Simulation summary

TlPdY (space group P31m), neutral palladium-on-thallium antisite defect, 27-atom cell by HSEsol -> N(E) within ~0.4 eV of EF 0.507 states/eV per atom
ZnAgAu6Sr2 (space group C2/m), neutral vacant gold site (site 1 of 2), 30-atom cell by r2SCAN meta-GGA -> N(E) within ~0.4 eV of EF 0.346 states/eV per atom
La2MgGe2 (space group P4/mbm) by r2SCAN+SOC -> N(E) within ~0.4 eV of EF 0.323 states/eV per atom
Ba2In3Ga4Sn (space group P-4m2), neutral In-on-Ga antisite (site 3 of 3), 30-atom cell by r2SCAN+D3(BJ)-ATM+SOC -> N(E) within ~0.4 eV of EF 0.311 states/eV per atom
Al2NAs (space group P3m1) by DFT-LDA -> N(E) within ~0.4 eV of EF 0.093 states/eV per atom
Zr2Ir2CoNiAl2 (space group P-4m2) by WC -> N(E) within ~0.4 eV of EF 0.553 states/eV per atom, spin polarisation near the Fermi level 14.19 %, highest spin moment of any atom 1.028 μB
HfNbTaTiC4 (space group P-1) by HSE06 hybrid DFT -> N(E) within ~0.4 eV of EF 0.232 states/eV per atom
V9Ti4 (space group R-3m), neutral vacant titanium site (16-fold site), 52-atom cell by HSE06 hybrid DFT -> N(E) within ~0.4 eV of EF 1.022 states/eV per atom
La2AgCu3As4 (space group P-4m2), neutral La vacancy, 30-atom cell by HSEsol -> N(E) within ~0.4 eV of EF 0.209 states/eV per atom
Ga12Mn (space group Im-3) by r2SCAN meta-GGA -> N(E) within ~0.4 eV of EF 0.383 states/eV per atom, spin polarisation near the Fermi level -16.70 %, highest spin moment of any atom 3.493 μB
InZr2Mg (space group P4/mmm), gallium atom occupying an indium lattice site, 1 in 8 by r2SCAN meta-GGA -> N(E) within ~0.4 eV of EF 0.773 states/eV per atom
niobium disulphide, arsenic atom occupying a sulfur lattice site in a sheet, 1 in 24 by GFN1-xTB (tight binding) -> N(E) within ~0.4 eV of EF 0.749 states/eV per atom
NiPdHf3Si3 (space group Amm2), neutral vacant hafnium site (next to 6 Hf, 4 Ni and 5 Si), 48-atom cell by HSE12 -> N(E) within ~0.4 eV of EF 0.278 states/eV per atom
Ge3Si7C2 (space group P3m1), neutral carbon self-interstitial, 36-atom cell by r2SCAN+D3(BJ) (remark: doubtful: the cells may differ in a second way, such as a distortion that only some of them made, so their differences needn't come from the stated change) -> N(E) within ~0.4 eV of EF 0.124 states/eV per atom
W2Ta3N5 (space group P-6m2) by r2SCAN meta-GGA -> N(E) within ~0.4 eV of EF 0.358 states/eV per atom
AlAg2Te3 (space group Cc) by HISS -> N(E) within ~0.4 eV of EF 0.398 states/eV per atom